Simulation summary

Task: estimate the result of a mean-field microkinetic model on RPBE//rev-vdW-DF2 (worse than guessing on published processes) for thermal ALD of TiSi2 on Si-terminated C49-TiSi2(021) (axes a < c < b) from Ti(CH3)2Cp2, then SiH2I2 (doses: 10 Pa for 2 s then 100 Pa for 10 s, with 5 s purges) (remark: this model missed its lab check; the model has no sink for the precursor's carbon, so any that stays limits growth; some by-products' volatility is assumed; no growth of TiSi2; that may be false, as this functional puts deposition too far uphill).
Answer: net Si growth per cycle (400 °C) 0.00 atoms/nm² and net Ti growth per cycle (400 °C) 0.00 atoms/nm²

Q: What does a mean-field microkinetic model on rev-vdW-DF2 (worse than guessing on published processes) give for thermal ALD of Ti5Si3 on Si/Ti-terminated Ti5Si3(0001) from Ti(N(CH3)2)2Cl2, then SiH2I2 (doses: 10 Pa for 2 s then 100 Pa for 10 s, with 5 s purges) (remark: this model missed its lab check; growth from the precursor alone may be false; the model has no sink for the precursor's carbon, so any that stays limits growth; some by-products' volatility is assumed; no growth of Ti5Si3; that may be false, as this functional puts deposition too far uphill)?
A: The net Si growth per cycle (100 °C) is 0.00 atoms/nm², the net Ti growth per cycle (100 °C) is 0.00 atoms/nm², the net Si growth per cycle (200 °C) is 0.066 atoms/nm² and the net Ti growth per cycle (200 °C) is 0.033 atoms/nm².